First-principles data

formula; space group; system; method; remark; result
monoclinic gallium oxide; -; C–Si complex (C_O–Si_Ga), charge -1, at a 4-fold site of O and a 4-fold site of Ga, Cs symmetry, local vibrational mode: the highest of 2, shared by the defect's C and Si; r2SCAN; -; "fractional contribution of the defect's carbon atom to the kinetic energy of the mode 0.79; fractional contribution of the defect's silicon atom to the kinetic energy of the mode 0.16"
molybdenite (molybdenum disulfide); P6_3/mmc; F–H complex (F_S–H_i), 2H polytype, at the measured lattice, charge -1, Cs symmetry, local vibrational mode: the 4th highest of 4, in a phonon gap; r2SCAN; -; "fractional contribution of the defect's fluorine atom to the kinetic energy of the mode 0.53; kinetic energy fraction of the mode localized on the larger contributor of the 2 Mo neighbors at 1.84 Å from the defect H 0.07; lower of the kinetic energy distribution (KED) fractions for the 2 molybdenum atoms 1.84 Å from the defect's hydrogen 0.06; fractional contribution to the mode kinetic energy from a Mo neighbour 2.06 Å away from the F of the defect 0.03; angle between the c axis and the displacement of the defect F atom 56 °"
ordered Hf0.5Zr0.5O2; Pc; N–Y complex (N_O–Y_Hf), polar orthorhombic phase, Hf and Zr in alternate (001) planes, charge 0, at a 3-fold site of O, C1 symmetry, local vibrational mode: the only one, an asymmetric O-N-Zr stretch; r2SCAN; may lie within the host's longitudinal optical band; "fractional contribution of the defect's nitrogen atom to the kinetic energy of the mode 0.57; fraction of the mode's kinetic energy on one O atom 1.53 Å from the defect N atom 0.30"
indium phosphide; -; N–P complex (N_P–P_In), charge 0, C3v symmetry, local vibrational mode: the 2nd highest of 7 found about its light atoms, 2-fold degenerate; r2SCAN; further local modes may be missing; "fractional contribution of the defect's phosphorus atom to the kinetic energy of the mode 0.44; max. E_kin(atom)/E_kin(mode) among the 3 P atoms at 2.28 Å from the defect P 0.19; fraction of the mode's kinetic energy on one P atom 2.28 Å from the defect P (2nd largest among 3 such atoms) 0.17; proportion of the mode's vibrational kinetic energy localized on one P neighbor 2.28 Å from the P of the defect (3rd highest of 3 such neighbors) 0.16"
quartz-type germanium dioxide; -; H–H complex (H_i–H_i), charge 0, C2 symmetry, local vibrational mode: the 2nd highest of 5, a rattling of H2 mixed with its rotation, which is far from harmonic, in a phonon gap; r2SCAN; -; "fraction of the mode's kinetic energy on the other of the two defect H atoms 0.76; fraction of the mode's kinetic energy on one of the two H atoms of the defect 0.12; angle of the mode eigenvector to the crystallographic c axis at the second of the defect's two hydrogen atoms 85 °"
zinc-blende CdTe; F-43m; As on Te's site next to P on Te's site, charge +1, Cs symmetry, local vibrational mode: the 2nd highest of 4; r2SCAN; -; "fractional contribution of the defect's phosphorus atom to the kinetic energy of the mode 0.87; kinetic energy fraction of the mode localized on the larger contributor of the 2 Cd neighbors at 2.59 Å from the defect P 0.04; lower of the kinetic energy distribution (KED) fractions for the 2 cadmium atoms 2.59 Å from the defect's phosphorus 0.04; fraction of the mode's kinetic energy on one As atom 2.31 Å from the defect P atom 0.03; displacement angle θ relative to ⟨110⟩ (defect P) 0 °"
gallium nitride; -; B–Cd complex (B_Ga–Cd_Ga), charge -1, C1 symmetry, local vibrational mode: the 7th highest of 7, in a phonon gap; r2SCAN; -; "fraction of the mode's kinetic energy on one N atom 1.57 Å from the defect B atom 0.24; fractional contribution of the defect's boron atom to the kinetic energy of the mode 0.22; fraction of the mode's kinetic energy on one N atom 1.65 Å from the defect B atom 0.16; fraction of the mode's kinetic energy on one N atom 1.69 Å from the defect B atom 0.13; fraction of the mode's kinetic energy on one N atom 1.71 Å from the defect B atom 0.07; angle between the c axis and the displacement of the defect B atom 62 °"
3C-silicon carbide; F-43m; B–B complex (B_Si–B_Si), 3C polytype, charge 0, Cs symmetry, local vibrational mode: the 2nd highest of 4, mostly of atoms other than the defect's B and B, in a phonon gap; r2SCAN; -; "kinetic energy fraction of the mode localized on the larger contributor of the 2 C neighbors at 1.71 Å from the defect B 0.30; lower of the kinetic energy distribution (KED) fractions for the 2 carbon atoms 1.71 Å from the defect's boron 0.18; fractional contribution to the mode kinetic energy from a C neighbour 1.97 Å away from the B of the defect 0.12; fractional contribution to the mode kinetic energy from a C neighbour 1.60 Å away from the B of the defect 0.03; E_kin(atom)/E_kin(mode) for the defect B closer to its nearest C 0.03"
wurtzite ZnO; P63mc; Al on Zn's site next to Mg on Zn's site, charge +1, Cs symmetry, local vibrational mode: the 9th highest of 9, in a phonon gap; r2SCAN; -; "fractional contribution of the defect's magnesium atom to the kinetic energy of the mode 0.04; angle between the c axis and the displacement of the defect Al atom 55 °"
ZnTe; F-43m; Al on Zn's site next to interstitial H, charge 0, C3v symmetry, local vibrational mode: the 2nd highest of 3, a bend or wag of H across its bond to Al, 2-fold degenerate; r2SCAN; -; fractional contribution of the defect's hydrogen atom to the kinetic energy of the mode 0.99
beta-silicon nitride; -; Al–vacancy complex (Al_Si–V_N), charge -1, Cs symmetry, local vibrational mode: the 2nd highest of 2, mostly of atoms other than the defect's Al, in a phonon gap; r2SCAN; -; normalised kinetic energy distribution (KED) weight of the Si atom contributing 3rd most to the mode out of 3 nearby 0.02
bixbyite yttrium oxide; -; N–Si complex (N_O–Si_Y), charge +3, C1 symmetry, local vibrational mode: the 5th highest of 5, shared by the defect's Si and N; r2SCAN; -; "fractional contribution of the defect's nitrogen atom to the kinetic energy of the mode 0.64; fractional contribution of the defect's silicon atom to the kinetic energy of the mode 0.16; fraction of the mode's kinetic energy on one O atom 1.64 Å from the defect Si atom 0.08; fraction of the mode's kinetic energy on one O atom 1.65 Å from the defect Si atom 0.07; fraction of the mode's kinetic energy on one O atom 1.40 Å from the defect N atom 0.03; displacement angle θ relative to ⟨111⟩ (defect N) 2 °"
germanium; -; B–Si complex (B_Ge–Si_Ge), at the measured lattice, charge -1, C3v symmetry, local vibrational mode: the 4th highest of 4; r2SCAN; -; "2nd largest fractional contribution to the mode kinetic energy among the 3 Ge neighbours 2.17 Å away from the B of the defect 0.03; mode KE fraction on one Ge at 2.17 Å from defect B (3rd highest of 3 values) 0.03; displacement angle θ relative to ⟨111⟩ (defect Si) 0 °"
CuAu-I ordered InGaAs2; P-4m2; C on As's site next to Sn on In's site, In and Ga in alternate (001) planes (the real alloy is mostly random), charge 0, Cs symmetry, local vibrational mode: the 3rd highest of 3, mainly a stretch of In-C; r2SCAN; -; "fractional contribution of the defect's carbon atom to the kinetic energy of the mode 0.96; fraction of the mode's kinetic energy on one In atom 2.28 Å from the defect C atom 0.02; angle between the c axis and the displacement of the defect C atom 55 °"
theta-alumina; -; Hf–H complex (Hf_Al–H_i), charge 0, Cs symmetry, local vibrational mode: the highest of 3; r2SCAN; -; fractional contribution of the defect's hydrogen atom to the kinetic energy of the mode 0.97
aluminum nitride; -; Sc–N complex (Sc_Al–N_i), charge -3, Cs symmetry, local vibrational mode: the highest of 3, mostly of atoms other than the defect's N; r2SCAN; -; "normalised kinetic energy distribution (KED) weight in the mode for a neighbouring N atom 2.28 Å away from the defect's N 0.75; fraction of the mode's kinetic energy on a nearby Al atom 0.13; fractional contribution of the defect's nitrogen atom to the kinetic energy of the mode 0.10"